Hf3C2N (space group I4/mmm) by MS-PBEl -> V/N 12.1 A^3/atom
Mg2YPd2 (space group I4/mmm) by AM05 -> near-Fermi-level density of states (DOS, window half-width ≈ 0.2 eV) 0.502 states/eV per atom
L12 CrNi3 by r2SCAN (remark: without LO-TO splitting) -> highest-frequency Γ mode without LO–TO splitting 290 cm-1
Ti2NP (space group R3m), on the lattice of Ti2NAs by PBEsol (remark: doubtful) -> phonon-limited in-plane resistivity ρab at 300 K 24.51 μΩ-cm, phonon-limited resistivity along the c axis at 300 K 26.65 μΩ-cm, λ 0.115, mean free path of electrons at 300 K 22.43 nm